Relaxed structures from a DFT study of a Ga vacancy near the interface of pseudomorphic In0.5Ga0.5As on InP(001)

They can include metastable forms and reference structures, such as a clean host or a free molecule. Learned potentials proposed many of the starting structures, and made any amorphous part.

A periodic cell (As112Ga47In144P80, charge +2, net moment 1 μB), relaxed in HSE06:
383
Lattice="11.8138 11.8138 0 -11.8138 11.8138 0 0 0 35.5036" pbc="T T T"
As -1.527 1.541 0.743
As 1.549 4.313 0.746
As -7.445 7.461 0.743
As -1.53 7.455 0.74
As 4.383 7.453 0.748
As -4.368 10.227 0.74
As 1.543 10.222 0.743
As -1.532 13.364 0.745
As 7.441 16.133 0.742
As 1.539 22.043 0.749
As 7.444 10.22 0.758
As -7.427 13.363 0.752
As 4.366 13.362 0.754
As -4.358 16.127 0.757
As 1.531 16.131 0.751
As -1.527 19.253 0.766
In 0.008 5.883 2.159
Ga -2.957 8.833 2.209
Ga 2.964 8.838 2.221
In -5.89 11.794 2.179
In 0.009 11.796 2.159
In 5.901 11.79 2.178
Ga -8.846 14.745 2.23
Ga -2.941 14.74 2.238
Ga 2.944 14.747 2.23
Ga 8.854 14.729 2.206
In -5.893 17.7 2.177
In -0.005 17.671 2.206
In 5.894 17.695 2.163
Ga -2.945 20.646 2.234
Ga 2.949 20.651 2.224
In 0.009 23.608 2.183
As -1.584 4.404 3.639
As 4.329 4.428 3.677
As -4.316 7.336 3.662
As 1.615 7.323 3.662
As -1.592 10.335 3.654
As 4.308 10.332 3.685
As 10.217 10.346 3.675
As -7.506 10.351 3.669
As -10.197 13.244 3.681
As -4.29 13.236 3.695
As 1.587 13.238 3.685
As 7.498 13.246 3.672
As -1.585 16.199 3.728
As 4.301 16.248 3.673
As -4.291 19.135 3.685
As 1.59 19.155 3.676
In 0.009 2.926 5.11
Ga -2.976 5.822 5.09
In -5.938 8.82 5.09
In 0.02 8.847 5.065
In 5.932 8.841 5.108
In -5.888 14.746 5.125
In 5.892 14.74 5.108
Ga 2.937 17.695 5.15
In -0.004 20.659 5.116
Ga 2.975 5.883 5.156
Ga -8.846 11.796 5.178
Ga -2.911 11.784 5.156
Ga 2.953 11.802 5.162
Ga 8.86 11.799 5.155
In -0.004 14.676 5.193
Ga -2.939 17.682 5.183
As -1.533 7.286 6.517
As -4.335 4.4 6.603
As 1.605 4.392 6.598
As 4.366 7.354 6.597
As -10.237 10.32 6.611
As -4.334 10.326 6.607
As 1.599 10.26 6.612
As 7.495 10.319 6.61
As -7.456 13.28 6.636
As 4.314 13.278 6.619
As 10.229 13.288 6.603
As -4.297 16.176 6.646
As 1.57 16.216 6.622
As -1.584 19.194 6.618
As 4.301 19.188 6.609
As -1.558 13.145 6.749
Ga -3.219 8.5 7.734
In 0.022 5.849 8.08
Ga 3.011 8.824 8.055
In -5.907 11.784 8.138
In 5.914 11.802 8.079
In 11.807 11.807 8.077
Ga -8.849 14.75 8.085
Ga -2.911 14.725 8.124
Ga 8.855 14.747 8.066
Ga 2.943 14.754 8.069
In -5.875 17.697 8.087
In -0.001 17.718 8.084
In 5.864 17.678 8.057
Ga -2.951 20.672 8.08
Ga 2.929 20.659 8.071
In 0.064 11.636 8.229
As -1.594 4.415 9.537
As 4.311 4.436 9.545
As 1.606 7.38 9.496
As 4.316 10.335 9.547
As 10.218 10.338 9.549
As -10.233 13.293 9.543
As 7.499 13.287 9.545
As -4.341 7.37 9.556
As -7.542 10.339 9.554
As 1.59 13.276 9.588
As -1.594 16.25 9.568
As 4.299 16.224 9.564
As -4.314 19.202 9.552
As 1.581 19.199 9.556
As -4.324 13.291 9.655
In 0.07 9.009 10.854
In -0.002 2.952 11.023
Ga -2.916 5.911 11
Ga 2.95 5.916 11.029
In -5.913 8.92 11.001
In 5.913 8.873 11.019
Ga -8.896 11.827 11.028
As -2.824 11.802 10.99
Ga 3 11.842 11.033
Ga 8.862 11.818 11.019
In 0 14.785 11.023
In 5.935 14.782 11.017
Ga -2.956 17.744 11.029
Ga 2.955 17.738 11.015
In -0.009 20.683 11.022
In -5.955 14.812 11.093
As -1.567 7.527 12.342
As -4.305 4.476 12.475
As 1.559 4.47 12.478
As 4.306 7.404 12.479
As -10.245 10.355 12.493
As 1.58 10.406 12.469
As 7.491 10.357 12.488
As -4.331 10.468 12.481
As -7.55 13.313 12.501
As -1.653 13.345 12.533
As 4.352 13.312 12.497
As 10.225 13.292 12.486
As -4.35 16.304 12.504
As 1.583 16.268 12.497
As -1.588 19.203 12.495
As 4.344 19.218 12.48
Ga -2.945 2.981 13.928
In -0.015 6.008 13.909
Ga -8.861 8.88 13.932
Ga -2.922 8.922 13.903
Ga 2.939 8.877 13.934
Ga 8.855 8.878 13.943
Ga 2.965 14.789 13.936
In -0.011 0.015 13.988
Ga 2.913 2.995 13.96
In -5.897 5.929 13.976
In 5.877 5.954 14.003
In -0.012 11.834 13.989
In 5.924 11.832 13.988
In -5.957 11.905 14.017
Ga -3.033 14.842 13.995
In -0.003 17.743 13.988
As 4.291 4.434 15.43
As -1.592 4.478 15.37
As 1.579 7.442 15.415
As -4.298 7.463 15.379
As -7.508 10.332 15.42
As -1.602 10.346 15.43
As 4.298 10.342 15.409
As 10.211 10.328 15.428
As -10.237 13.338 15.43
As 1.585 13.349 15.412
As 7.513 13.345 15.42
As -1.601 16.249 15.435
As 4.318 16.245 15.418
As 1.602 19.241 15.421
As -4.32 19.25 15.432
As -4.334 13.35 15.463
Ga -2.949 5.95 16.844
In -0.017 3.008 16.899
Ga 2.936 5.934 16.872
In -5.899 8.887 16.913
In -0.003 8.887 16.932
In 5.892 8.891 16.923
Ga -8.871 11.839 16.872
Ga -2.961 11.84 16.889
Ga 2.943 11.837 16.862
Ga 8.861 11.839 16.869
In -0.006 14.792 16.931
In 5.911 14.79 16.919
Ga -2.966 17.75 16.881
Ga 2.958 17.742 16.867
In -0.001 20.692 16.92
In -5.937 14.808 16.954
As 1.524 4.548 18.349
As -4.365 4.559 18.328
As -1.541 7.317 18.347
As 4.36 7.317 18.346
As -10.281 10.447 18.347
As 7.436 10.457 18.345
As 4.366 13.221 18.338
As 10.277 13.237 18.334
As 1.538 16.359 18.347
As 4.38 19.129 18.339
As -4.376 10.45 18.356
As 1.532 10.456 18.351
As -7.457 13.216 18.361
As -1.537 13.222 18.357
As -4.378 16.363 18.361
As -1.537 19.127 18.352
In -0.006 0.029 19.946
In -2.959 2.982 19.902
In 2.938 2.975 19.916
In -8.859 8.878 19.906
In -2.957 8.879 19.918
In 2.947 8.882 19.915
In 8.853 8.884 19.908
In -2.961 14.788 19.919
In 2.952 14.785 19.909
In -5.904 5.926 19.951
In -0.009 5.929 19.961
In 5.895 5.934 19.962
In -5.914 11.833 19.965
In -0.003 11.832 19.966
In 5.899 11.836 19.954
In -0.002 17.739 19.958
P 1.464 1.513 21.406
P -1.475 4.426 21.404
P -4.437 7.419 21.406
P 1.466 7.422 21.406
P 7.375 7.425 21.404
P -7.38 10.329 21.406
P -1.472 10.331 21.409
P 4.434 10.334 21.403
P -4.439 13.326 21.409
P 1.472 13.329 21.406
P 7.375 13.334 21.395
P -7.384 16.239 21.404
P -1.471 16.239 21.406
P 4.439 16.239 21.398
P 1.473 19.235 21.4
P -1.472 22.152 21.394
In -0.007 2.967 22.903
In -2.957 5.919 22.869
In 2.947 5.92 22.867
In -5.91 8.871 22.904
In -0.003 8.873 22.907
In 5.903 8.876 22.903
In -8.865 11.826 22.865
In -2.957 11.826 22.869
In 2.952 11.827 22.867
In 8.856 11.831 22.858
In -5.913 14.782 22.903
In -0.002 14.78 22.904
In 5.905 14.781 22.9
In -2.957 17.736 22.863
In 2.954 17.733 22.861
In -0.003 20.691 22.893
P 7.39 10.357 24.349
P -1.481 19.203 24.347
P -4.426 4.445 24.355
P 1.479 4.446 24.354
P -1.482 7.384 24.357
P 4.424 7.387 24.352
P -10.334 10.353 24.351
P -4.426 10.352 24.355
P 1.483 10.354 24.355
P -7.391 13.292 24.353
P -1.481 13.292 24.354
P 4.427 13.294 24.352
P 10.329 13.293 24.352
P -4.426 16.261 24.351
P 1.485 16.261 24.351
P 4.425 19.198 24.353
In -0.003 0.006 25.826
In -2.956 2.959 25.83
In 2.95 2.959 25.828
In -5.909 5.912 25.829
In -0.002 5.911 25.832
In 5.905 5.914 25.827
In -8.863 8.866 25.826
In -2.956 8.865 25.83
In 2.953 8.866 25.829
In 8.859 8.869 25.823
In -5.91 11.82 25.828
In -0.001 11.82 25.83
In 5.907 11.821 25.828
In -2.956 14.774 25.826
In 2.953 14.774 25.827
In -0.001 17.729 25.823
P 1.475 1.478 27.3
P -1.475 4.43 27.304
P 4.432 4.433 27.298
P -4.431 7.384 27.302
P 1.477 7.385 27.301
P 7.384 7.387 27.297
P -7.383 10.338 27.299
P -1.474 10.339 27.3
P 4.434 10.339 27.3
P 10.339 10.339 27.299
P -4.431 13.293 27.298
P 1.478 13.293 27.299
P 7.384 13.292 27.303
P -1.474 16.248 27.296
P 4.433 16.246 27.301
P 1.476 19.2 27.299
In -0.001 2.949 28.776
In -2.955 5.904 28.775
In 2.954 5.905 28.773
In -5.909 8.859 28.772
In 0 8.859 28.772
In 5.908 8.859 28.772
In -8.863 11.812 28.773
In -2.954 11.813 28.771
In 2.954 11.813 28.772
In 8.861 11.811 28.775
In -5.908 14.767 28.77
In -0.001 14.768 28.768
In 5.906 14.766 28.773
In -2.954 17.721 28.769
In 2.952 17.72 28.771
In -0.001 20.673 28.771
P 1.486 4.416 30.248
P -1.479 7.385 30.247
P 4.43 7.385 30.247
P -4.423 10.325 30.245
P 1.486 10.324 30.246
P 7.392 10.323 30.249
P -7.386 13.293 30.245
P -1.479 13.294 30.244
P 4.428 13.292 30.248
P -4.422 16.233 30.244
P 1.483 16.233 30.245
P -1.48 19.199 30.245
P 4.426 19.199 30.248
P 1.483 22.138 30.248
P 10.335 13.289 30.253
P 7.391 16.23 30.251
In 0.002 5.898 31.698
In -2.954 8.852 31.732
In 2.956 8.852 31.734
In -5.906 11.807 31.695
In 0.001 11.807 31.693
In 5.908 11.805 31.699
In -8.857 14.758 31.736
In -2.952 14.76 31.731
In 2.952 14.76 31.733
In 8.859 14.755 31.739
In -5.903 17.712 31.698
In -0.001 17.713 31.696
In 5.904 17.711 31.699
In -2.951 20.663 31.736
In 2.952 20.666 31.735
In 0.001 23.614 31.706
P -1.466 4.438 33.196
P 1.477 7.348 33.195
P -4.435 7.351 33.194
P -7.375 10.348 33.193
P -1.467 10.347 33.191
P 4.441 10.346 33.197
P -10.336 13.255 33.198
P -4.432 13.258 33.192
P 1.472 13.258 33.194
P 7.379 13.254 33.202
P -7.369 16.252 33.197
P -1.469 16.254 33.194
P 4.434 16.253 33.197
P -4.43 19.161 33.199
P 1.471 19.164 33.196
P -1.467 22.151 33.204
In 0.003 2.937 34.641
In -5.909 8.845 34.637
In 0.002 8.846 34.635
In 5.911 8.845 34.642
In 5.9 14.749 34.643
In -5.898 14.753 34.645
In 0 14.753 34.638
In -2.955 5.889 34.683
In 2.96 5.891 34.688
In -8.854 11.799 34.692
In -2.95 11.8 34.682
In 2.954 11.8 34.684
In 8.859 11.789 34.692
In -2.95 17.703 34.693
In 2.947 17.704 34.689
In 0 20.648 34.655

A periodic cell (As112Ga47In144P80, charge +1), relaxed in HSE06:
383
Lattice="11.8138 11.8138 0 -11.8138 11.8138 0 0 0 35.5036" pbc="T T T"
As -7.437 7.497 0.749
As -1.535 7.492 0.749
As -4.37 10.263 0.747
As 1.537 10.261 0.749
As -1.531 13.399 0.747
As 4.38 13.402 0.749
As -1.533 1.595 0.762
As 1.531 4.358 0.759
As 4.368 7.493 0.757
As 7.445 10.275 0.763
As -7.443 13.402 0.751
As -4.371 16.17 0.75
As 1.544 16.173 0.751
As 7.447 16.174 0.752
As -1.531 19.313 0.752
As 1.538 22.08 0.752
In 0.009 0.026 2.187
Ga -2.95 2.987 2.246
Ga 2.954 2.973 2.237
In -5.896 5.936 2.182
In -0.005 5.929 2.192
In 5.909 5.926 2.184
Ga -8.851 8.886 2.233
Ga -2.951 8.881 2.229
Ga 2.95 8.881 2.24
Ga 8.87 8.889 2.237
In -5.904 11.835 2.177
In 0.008 11.836 2.179
In 5.916 11.853 2.199
Ga -2.946 14.789 2.227
Ga 2.972 14.795 2.23
In 0.016 17.754 2.18
As -1.606 4.496 3.704
As 4.309 4.476 3.683
As -4.305 7.391 3.685
As 1.586 7.387 3.692
As -7.499 10.39 3.681
As -1.594 10.384 3.674
As 4.316 10.382 3.678
As 10.226 10.392 3.686
As -10.211 13.291 3.692
As -4.306 13.291 3.673
As 1.614 13.289 3.667
As 7.504 13.318 3.703
As -1.588 16.299 3.665
As 4.324 16.301 3.682
As -4.307 19.2 3.673
As 1.612 19.204 3.685
In -0.005 2.979 5.126
In -5.9 8.894 5.125
In -0.015 8.889 5.139
In 5.909 8.88 5.124
In -5.903 14.787 5.119
In 0.032 14.814 5.091
In 0.023 20.714 5.129
Ga 2.947 5.93 5.168
Ga -2.961 5.957 5.201
Ga -8.85 11.838 5.18
Ga -2.948 11.84 5.154
Ga 2.971 11.845 5.158
Ga 8.862 11.846 5.167
In 5.929 14.844 5.159
Ga -2.94 17.756 5.15
Ga 2.979 17.759 5.171
As 1.575 4.451 6.62
As 4.321 7.409 6.618
As 7.498 10.348 6.61
As -10.207 10.358 6.642
As -4.319 10.369 6.622
As 1.598 10.351 6.61
As -7.477 13.329 6.635
As -1.556 13.339 6.574
As 4.347 13.33 6.607
As 10.218 13.336 6.622
As -4.316 16.27 6.597
As 1.606 16.271 6.608
As -1.573 19.238 6.603
As 4.343 19.25 6.636
As -4.34 4.526 6.694
As -1.609 7.458 6.672
In 0.064 11.911 8.037
Ga -2.879 14.844 8.022
In -0.014 0.023 8.076
Ga -2.965 2.995 8.092
Ga 2.938 2.974 8.085
In -0.017 5.932 8.085
In 5.908 5.922 8.078
Ga -8.821 8.897 8.119
Ga 2.955 8.879 8.085
Ga 8.867 8.879 8.077
In -5.916 11.814 8.104
In 5.919 11.835 8.074
Ga 3.005 14.823 8.062
In 0.033 17.776 8.062
In -5.88 6.067 8.207
Ga -3.005 8.92 8.151
As 4.32 4.435 9.545
As 4.332 10.348 9.542
As -1.561 10.469 9.541
As -10.252 13.321 9.544
As 1.66 13.332 9.532
As -4.247 13.357 9.496
As -1.562 16.297 9.528
As -4.31 19.208 9.541
As -1.62 4.481 9.568
As 1.572 7.41 9.556
As 10.223 10.349 9.551
As -7.454 10.352 9.627
As 7.502 13.308 9.553
As 4.343 16.293 9.562
As 1.609 19.231 9.56
As -4.38 7.623 9.78
In 0.065 14.829 10.945
In -0.032 2.973 11.017
Ga -3.013 5.947 11.021
Ga 2.95 5.915 11.018
In 0.008 8.924 11.034
In 5.915 8.866 11.014
Ga -8.879 11.847 10.994
As -3.047 11.822 11.027
Ga 2.993 11.833 11.005
Ga 8.859 11.821 11.015
In -5.925 14.753 11.033
In 5.911 14.782 11.016
Ga -2.953 17.735 11.01
Ga 2.973 17.757 11.022
In 0.002 20.692 11.026
In -5.846 9.244 11.46
As -1.554 13.302 12.371
As -4.323 4.443 12.5
As 1.609 4.405 12.473
As -1.552 7.36 12.474
As 4.334 7.37 12.478
As -10.216 10.342 12.489
As 1.634 10.349 12.479
As 7.495 10.345 12.484
As -7.454 13.212 12.487
As 4.336 13.292 12.49
As 10.227 13.281 12.49
As -4.321 16.241 12.463
As 1.598 16.272 12.49
As -1.587 19.191 12.481
As 4.328 19.228 12.496
In -5.858 11.368 13.599
Ga 2.98 8.842 13.94
In -0.001 11.786 13.91
Ga -8.829 14.718 13.927
Ga -3.016 14.689 13.895
Ga 2.94 14.756 13.929
Ga 8.859 14.756 13.938
Ga -2.957 20.667 13.934
In 0.047 5.857 13.991
In 5.913 11.809 13.975
In -5.905 17.702 13.967
In -0.042 17.686 13.971
In 5.852 17.688 13.953
Ga 2.912 20.622 13.97
In -0.001 23.608 13.967
Ga -2.708 8.506 14.262
As -4.389 13.07 15.194
As -1.588 4.387 15.426
As 4.323 4.37 15.402
As 1.621 7.383 15.421
As -7.513 10.282 15.387
As -1.589 10.31 15.417
As 4.318 10.304 15.42
As 10.212 10.303 15.419
As -10.211 13.288 15.411
As 1.56 13.294 15.395
As 7.503 13.307 15.426
As -1.64 16.145 15.381
As 4.287 16.195 15.434
As -4.312 19.201 15.411
As 1.543 19.176 15.435
As -4.377 7.305 15.511
Ga -8.856 11.78 16.845
Ga -3.022 11.791 16.834
Ga 2.936 11.795 16.845
In -5.896 14.615 16.781
Ga -2.979 17.664 16.841
In 0.015 2.923 16.914
Ga -2.942 5.827 16.924
Ga 2.975 5.868 16.867
In 0.027 8.819 16.93
In 5.913 8.841 16.913
In -5.964 8.865 16.941
Ga 8.86 11.8 16.865
In -0.03 14.741 16.905
In 5.894 14.743 16.917
Ga 2.92 17.694 16.868
In -0.032 20.647 16.924
As 1.542 4.498 18.344
As 4.378 7.268 18.339
As -10.283 10.397 18.333
As -4.383 10.397 18.349
As 1.533 10.414 18.346
As 7.442 10.412 18.344
As -7.438 13.16 18.323
As -1.572 13.158 18.311
As 4.351 13.175 18.339
As 10.284 13.179 18.346
As -4.405 16.231 18.265
As 1.509 16.301 18.344
As -1.566 19.057 18.333
As -4.386 4.471 18.38
As -1.534 7.268 18.353
As 4.349 19.068 18.353
In -2.959 8.836 19.913
In 2.956 8.833 19.903
In -0.028 11.791 19.938
In 5.897 11.792 19.944
In -8.848 14.737 19.892
In -2.971 14.738 19.886
In 2.937 14.743 19.904
In 8.867 14.728 19.925
In -5.901 17.653 19.906
In -0.019 17.696 19.948
In -2.964 20.641 19.898
In 2.938 20.65 19.908
In 0.005 23.599 19.946
In 0.01 5.881 19.956
In -5.916 11.791 19.954
In 5.894 17.7 19.963
P 1.474 1.476 21.391
P -1.469 4.39 21.403
P -4.444 7.384 21.405
P 1.471 7.387 21.402
P -7.387 10.292 21.4
P -1.479 10.295 21.403
P 4.43 10.295 21.396
P -4.443 13.289 21.398
P 1.449 13.285 21.391
P 7.367 13.283 21.405
P -7.376 16.196 21.392
P -1.49 16.192 21.389
P 4.422 16.198 21.402
P -4.45 19.171 21.373
P 1.455 19.193 21.399
P -1.477 22.102 21.39
In 0.007 2.933 22.893
In -2.954 5.889 22.863
In 2.959 5.886 22.855
In -5.913 8.845 22.901
In -0.001 8.844 22.898
In 5.905 8.826 22.879
In -8.863 11.796 22.861
In -2.96 11.798 22.864
In 2.943 11.795 22.854
In 8.858 11.786 22.857
In -5.909 14.748 22.897
In -0.012 14.748 22.892
In 5.901 14.749 22.897
In -2.962 17.698 22.853
In 2.943 17.702 22.861
In -0.008 20.655 22.896
P 1.483 4.423 24.346
P -1.485 7.364 24.35
P 4.423 7.36 24.347
P 7.381 10.317 24.338
P 4.415 13.266 24.345
P 10.329 13.266 24.341
P 1.47 16.233 24.346
P 7.383 16.236 24.348
P -1.492 19.171 24.344
P 4.417 19.174 24.349
P 1.475 22.142 24.347
P -4.431 10.33 24.353
P 1.477 10.331 24.351
P -7.392 13.269 24.35
P -1.489 13.269 24.352
P -4.43 16.235 24.35
In 0.002 5.896 25.823
In 2.954 8.849 25.823
In -2.954 8.851 25.826
In -5.909 11.805 25.829
In -0.002 11.804 25.827
In 5.904 11.797 25.815
In -8.859 14.757 25.826
In -2.956 14.758 25.828
In 2.949 14.756 25.822
In 8.861 14.754 25.82
In -5.907 17.71 25.827
In -0.006 17.709 25.824
In 5.904 17.71 25.824
In -2.957 20.66 25.823
In 2.95 20.664 25.825
In -0.002 23.617 25.823
P -1.477 4.422 27.293
P -4.435 7.376 27.296
P 1.474 7.377 27.297
P -7.387 10.33 27.298
P -1.478 10.331 27.299
P 4.429 10.329 27.296
P -10.342 13.283 27.296
P -4.435 13.285 27.301
P 1.472 13.284 27.299
P 7.378 13.279 27.289
P -7.384 16.238 27.299
P -1.48 16.238 27.301
P 4.427 16.235 27.295
P -4.435 19.19 27.3
P 1.469 19.19 27.296
P -1.48 22.142 27.294
In 0.001 2.951 28.77
In -2.952 5.903 28.769
In 2.955 5.905 28.774
In -5.907 8.858 28.771
In 0.003 8.858 28.772
In 5.908 8.858 28.773
In -8.861 11.812 28.773
In -2.952 11.812 28.775
In 2.956 11.811 28.772
In 8.859 11.81 28.769
In -5.906 14.767 28.776
In 0.001 14.766 28.774
In 5.908 14.762 28.766
In -2.954 17.719 28.777
In 2.953 17.718 28.77
In -0.002 20.672 28.771
P -1.484 1.484 30.242
P 1.48 4.424 30.245
P -7.391 7.391 30.244
P -1.482 7.391 30.244
P 4.424 7.393 30.248
P -4.427 10.331 30.245
P 1.483 10.331 30.247
P 7.388 10.332 30.247
P -7.392 13.3 30.247
P -1.483 13.3 30.249
P 4.426 13.298 30.246
P 1.481 16.239 30.247
P 7.388 16.236 30.241
P -1.484 19.208 30.25
P 1.479 22.146 30.246
P -4.427 16.241 30.252
In 0.001 0.008 31.701
In -2.95 2.959 31.735
In 2.954 2.96 31.739
In -5.904 5.911 31.696
In 0.003 5.912 31.7
In 5.909 5.916 31.708
In -8.859 8.867 31.735
In -2.95 8.865 31.735
In 2.957 8.866 31.741
In 8.861 8.869 31.743
In -5.905 11.82 31.7
In 0.004 11.82 31.702
In 5.911 11.82 31.703
In -2.95 14.775 31.741
In 2.958 14.773 31.737
In 0.003 17.728 31.702
P 1.469 1.467 33.198
P -1.47 4.46 33.195
P 4.434 4.462 33.2
P -4.435 7.371 33.193
P 1.471 7.37 33.197
P 7.377 7.377 33.206
P -7.378 10.368 33.194
P -1.47 10.367 33.194
P 4.439 10.368 33.2
P 10.343 10.373 33.2
P -4.436 13.279 33.197
P 1.474 13.279 33.198
P 7.382 13.28 33.197
P -1.469 16.276 33.2
P 4.44 16.275 33.195
P 1.473 19.187 33.197
In -5.902 8.874 34.642
In 0.003 8.873 34.647
In -5.904 14.781 34.647
In 0.009 14.784 34.649
In 5.916 14.784 34.647
In 0.006 20.692 34.647
In 0.002 2.969 34.651
In -2.949 5.921 34.691
In 2.954 5.92 34.699
In 5.911 8.88 34.661
In -8.857 11.828 34.693
In -2.949 11.827 34.691
In 2.96 11.829 34.696
In 8.867 11.834 34.701
In -2.947 17.737 34.698
In 2.962 17.737 34.692
